Simulation summary

* the aqueous oxidation of the Si-H bond of Si-H at a corner of a ten-atom cage cut from silicon and capped with H, as on a (111) face (a cluster model of silicon) by H2O2 with F⁻, 3 further explicit waters, etchant at 1 mol/L, its parts already together, multistep oxidation: ωB97M-V/C-PCM//B3LYP-D4 (remark: this method missed its lab check) Gibbs energy of activation at 25 °C taken as the largest increase from the reactants or any preceding minimum 127.6 kJ/mol, log₁₀(k_TST/s⁻¹) per bond (25 °C, [preassociated etchant] = 1 M) -9.6